DFT results

MgAl2SeS3 [Cm] / DFT (LDA) / cell volume per atom 21.6 Å³ per atom